Computed values

We ran transition-state theory on rev-vdW-DF2//r2SCAN+rVV10 (no better than guessing on published processes) on the initial uptake of RuO4 with no inhibitor on bare Ru(0001) versus dried amorphous SiO2, with strained, exposed Si and 1.4 free OH per nm² (gas-phase precursor at a pressure of 10 Pa) (remark: this method missed its lab check on sticking probabilities; first steps on ideal surfaces, not a film's selectivity; one patch of a glass that a learned potential made; the limits are for a further step that takes 1 s or no time; the slab has a lower form; this approach missed its lab check on selectivity; uptake on Ru(0001) may be too high; uptake on dried SiO2 may be too high) and found that its lower limit of log10 of the uptake rate on Ru(0001) over that on dried SiO2 (150 °C) is 0.0, its lower limit of log10 of the uptake rate on Ru(0001) over that on dried SiO2 (250 °C) is 0.0, its lower limit of log10 of the uptake rate on Ru(0001) over that on dried SiO2 (350 °C) is 0.0, its upper limit of log10 of the uptake rate on Ru(0001) over that on dried SiO2 (150 °C) is 9.6, its upper limit of log10 of the uptake rate on Ru(0001) over that on dried SiO2 (250 °C) is 11.0 and its upper limit of log10 of the uptake rate on Ru(0001) over that on dried SiO2 (350 °C) is 12.0.